compound & space group & case & functional & result \\
\hline
(11$\bar{2}$0)-oriented trigonal In$_2$AlNSb$_2$ surface & P3m1 & 4.1 Å film & PBEsol & mean distance to the nearest neighbour 2.316 Å; distance between the film's outermost nuclei 3.236 Å; shortest distance between two atoms 1.807 Å \\
trigonal CdHgSe$_2$ & P3m1 & - & PBEsol & volume 28.7 Å³/atom \\